Computed values

OFR2 run on AgIn2Ga3S4Se4 (P2) finished: ΔH_mix relative to AgIn5S4Se4 (P-42m) and AgGa5S4Se4 (P-42m) = 8.129 meV per atom